According to DFT-r2SCAN, LiBiVO4 (space group Imma) has a total magnetic moment per atom of 0.00 Bohr magnetons per atom.

At the DFT-PBE level, Co2PtNi5 (space group P4/mmm) shows a total magnetic moment per atom of 0.88 Bohr magnetons per atom.

At the PBE+U level, CoV2P2O10 (space group P21/c) shows a total magnetic moment per atom of 0.33 Bohr magnetons per atom.

According to DFT-r2SCAN, LiCoMnO4 (space group Imma) has a total magnetic moment per atom of 0.43 Bohr magnetons per atom.

According to DFT-PBE, Fe2CoNi (space group P-6m2) has a total magnetic moment per atom of 1.57 Bohr magnetons per atom.

At the DFT-PBEsol level, K3CoF6 (space group Fm-3m) (+4.5% biaxial strain in the (001) plane, other dimensions held) shows a total magnetic moment per atom of 0.40 Bohr magnetons per atom.

According to DFT-PBE, Cd2MnSiO6 (space group Fm-3m) (remark: not the ground state) has a total magnetic moment per atom of 0.30 Bohr magnetons per atom.

At the DFT-PBEsol level, FeCo2Pt (space group Pmmm) shows a total magnetic moment per atom of 1.59 Bohr magnetons per atom.

According to PBE+U, AgCrMnO4 (space group Cmcm) has a total magnetic moment per atom of 0.86 Bohr magnetons per atom.

According to DFT-r2SCAN, CuIn2GeO6 (space group P-6m2) ((0001)-plane biaxial strain: +2.4%) has a total magnetic moment per atom of 0.11 Bohr magnetons per atom.

At the DFT-PBEsol level, Mn2SSe (space group P3m1) ((10-10)-plane biaxial strain: -0.8%) (remark: not the ground state) shows a total magnetic moment per atom of 2.44 Bohr magnetons per atom.

At the DFT-r2SCAN level, CoCu2 (space group P-3m1) shows a total magnetic moment per atom of 0.58 Bohr magnetons per atom.

At the DFT-PBE level, CrMn2AlN (space group P4/mmm) (cell parameters taken from CrMn2GaN) shows a total magnetic moment per atom of 0.54 Bohr magnetons per atom.

According to PBE+U, Hg2Zn2V2O9 (space group P-3c1) has a total magnetic moment per atom of 0.00 Bohr magnetons per atom.

According to DFT-r2SCAN, NaFeSn2O6 (space group C2/c) (AFM, alternating (001) planes) has a total magnetic moment per atom of 0.00 Bohr magnetons per atom.

At the DFT-PBE level, CdFeO2 (space group P4/mmm) shows a total magnetic moment per atom of 1.01 Bohr magnetons per atom.

According to LDA (VWN), vanadium(III) oxychloride (VOCl) (space group Pmmn) ((001)-plane biaxial strain: -2.4%) has a total magnetic moment per atom of 0.67 Bohr magnetons per atom.

At the DFT (LDA) level, iron(III) fluoride (FeF3) (space group Pm-3m) ((001)-plane biaxial strain: +0.8%) shows a total magnetic moment per atom of 1.23 Bohr magnetons per atom.

According to DFT-PBEsol, FeCoB2 (space group Amm2) has a total magnetic moment per atom of 0.20 Bohr magnetons per atom.

At the DFT-PBEsol level, Mn2TeSe (space group P-6m2) (at 3 GPa) shows a total magnetic moment per atom of 2.08 Bohr magnetons per atom.

According to DFT-PBE, Lu3Ni2Ge2 (space group Pbcm) has a total magnetic moment per atom of 0.00 Bohr magnetons per atom.

According to DFT-r2SCAN, LaYRu6Sn4 (space group P6/mmm) (remark: doubtful) has a total magnetic moment per atom of 0.27 Bohr magnetons per atom.

At the rSCAN level, Fe6CoPtNi2 (space group P4mm) shows a total magnetic moment per atom of 2.06 Bohr magnetons per atom.

At the rev-vdW-DF2 level, WVS2Se2 (space group P3m1) shows a total magnetic moment per atom of 0.13 Bohr magnetons per atom.

At the PBE0 level, copper diselenite (CuSe2O5) (space group C2/c) (remark: not the ground state) shows a total magnetic moment per atom of 0.12 Bohr magnetons per atom.

According to DFT-PBE, CoRu (space group Pm-3m) (cell parameters taken from CoFe) has a total magnetic moment per atom of 0.76 Bohr magnetons per atom.

At the revPBE level, a sheet of CuSn3O4 shows a total magnetic moment per atom of 0.00 Bohr magnetons per atom.

At the DFT-HSE06 level, CrS2 (space group Fd-3m) (started as Fd-3m) shows a total magnetic moment per atom of 0.78 Bohr magnetons per atom.

At the DFT-PBEsol level, VCuBr2F (space group P2/m) (5 GPa) shows a total magnetic moment per atom of 0.60 Bohr magnetons per atom.

According to DFT-PBEsol, Pb2TiTaO6 (space group P4/mmm) (+0.5% [100] uniaxial strain) (remark: doubtful) has a total magnetic moment per atom of 0.06 Bohr magnetons per atom.

According to DFT-PBE, Sm2YCdZn4 (space group R-3m) (-1% uniaxial strain along [0001]) has a total magnetic moment per atom of 1.50 Bohr magnetons per atom.

According to PBE+U, Ba3Sr2Cr5O15 (space group Cmmm) has a total magnetic moment per atom of 0.40 Bohr magnetons per atom.